DFT results

compound; system; method; remark; Voronoi spin population of the atom [electrons]; l = 0 projected spin population in the atom's PAW sphere [electrons]; p contribution to the site's PAW-sphere spin magnetisation [electrons]; d-orbital spin population in the atom's PAW sphere [electrons]
Si; In-Zn pair (In(Si)–Zn(Si)), charge 0, spin 1/2, about Cs symmetry, nucleus: Si with 4 Si at 2.35 to 2.36 Å, 3.79 Å from the atom with the most spin, mean of 2 alike; HSE06 hybrid DFT; the cell is far too small for this state; 0.021; 0.001; 0.009; 0.001